Calculated properties

When rhombohedral Ni5ZnAl3Ge (R3m, rhombohedral) is calculated with DFT-r2SCAN, the density is 7.23 g/cm³, the energy above competing phases is 26 meV/atom, the cohesive energy is 4.42 eV/atom and the states at Fermi level is 0.40 per eV per atom.